Crystal, Space group, Case, Theory, Remark, Result
InAl3Se4, P63mc, under 1.5 GPa pressure, HSE06+D3(BJ), -, lowest optical phonon at the zone centre (negative if imaginary) 17.74 cm⁻¹
BaCaGa, P4/nmm, -, PET-OMAD-S (machine-learned potential), -, lowest optical phonon at the zone centre (negative if imaginary) 40.82 cm⁻¹
AuAgIn4, P4/mmm, -, PET-OMAD-S (machine-learned potential), -, lowest optical phonon at the zone centre (negative if imaginary) 43.92 cm⁻¹
LiCdPTe4, I-4, -, BEEF-vdW, doubtful: the result may have an error that comes from the set-up or the analysis, lowest optical phonon at the zone centre (negative if imaginary) -41.95 cm⁻¹
Mg2ScSn, P4/mmm, under biaxial strain of +1.2% in the (001) plane, CHGNet 0.3.0 (machine-learned potential), -, lowest optical phonon at the zone centre (negative if imaginary) 30.60 cm⁻¹
SrMgAl4, P6/mmm, -, PET-MAD-S 1.6 (machine-learned potential), -, lowest optical phonon at the zone centre (negative if imaginary) 103.1 cm⁻¹
ZrAl3-type Pd3In, I4/mmm, +2% biaxial strain in the (100) plane, PET-MAD-S 1.6 (machine-learned potential), -, lowest optical phonon at the zone centre (negative if imaginary) 79.05 cm⁻¹
HgZn4STe4, R3m, "ε_[1-100] = -0.5%, uniaxial", Stillinger-Weber (force field), -, lowest optical phonon at the zone centre (negative if imaginary) 30.34 cm⁻¹
InAl7N5AsP2, Pm, "+2% uniaxial deformation along [010], cell otherwise fixed", PET-OMAD-S (machine-learned potential), -, lowest optical phonon at the zone centre (negative if imaginary) 61.80 cm⁻¹
Mo2Co3Ag, P-6m2, cell parameters taken from Mo2Co3Ni, MACE-MPA-0 (machine-learned potential), -, lowest optical phonon at the zone centre (negative if imaginary) 60.91 cm⁻¹
double perovskite Ba2ScNbO6, Fm-3m, -, SevenNet-l3i5 (machine-learned potential), -, lowest optical phonon at the zone centre (negative if imaginary) 98.11 cm⁻¹
K4SnPbSe2Te2, Pm, -, DFT (PBEsol), -, lowest optical phonon at the zone centre (negative if imaginary) 36.44 cm⁻¹
Sc2SnSe4, C2/m, -, DFT (PBEsol), -, lowest optical phonon at the zone centre (negative if imaginary) 59.58 cm⁻¹
TaNbAl6, P4/mmm, -, HSE06 hybrid DFT, -, lowest optical phonon at the zone centre (negative if imaginary) -199.8 cm⁻¹
Ti4CuAg, P4/mmm, cell parameters taken from Ti4AuAg, DFT (PBEsol), -, lowest optical phonon at the zone centre (negative if imaginary) 84.48 cm⁻¹
YCuMnGe2, I-4m2, -, r2SCAN meta-GGA, -, lowest optical phonon at the zone centre (negative if imaginary) 93.49 cm⁻¹
TaIrAuNi, I-4m2, -, MACE-MPA-0 (machine-learned potential), -, lowest optical phonon at the zone centre (negative if imaginary) 78.36 cm⁻¹
BaCdAsH, P4/nmm, cell parameters taken from BaMgAsH, PET-MAD-S 1.6 (machine-learned potential), -, lowest optical phonon at the zone centre (negative if imaginary) 59.10 cm⁻¹
Pb3CdSe4, C2/m, -, DFT (PBEsol), -, lowest optical phonon at the zone centre (negative if imaginary) 47.80 cm⁻¹
K4H2ClBr, P2/m, under biaxial strain of -3% in the (001) plane, r2SCAN meta-GGA, -, lowest optical phonon at the zone centre (negative if imaginary) 57.39 cm⁻¹
La2Ag2O5, C2/m, under 8 GPa pressure, r2SCAN meta-GGA, -, lowest optical phonon at the zone centre (negative if imaginary) 69.54 cm⁻¹
CaCdPH, P63mc, -, r2SCAN meta-GGA, -, lowest optical phonon at the zone centre (negative if imaginary) 68.44 cm⁻¹; mean electronic relative permittivity 7.553; long-wavelength refractive index (mean over directions) 2.748
Na2LiRhH6, P-3m1, +0.8% biaxial strain in the (0001) plane, PET-MAD-S 1.6 (machine-learned potential), -, lowest optical phonon at the zone centre (negative if imaginary) -89.37 cm⁻¹
BaAu2In2, I4/mmm, -, SOGGA, -, lowest optical phonon at the zone centre (negative if imaginary) 53.04 cm⁻¹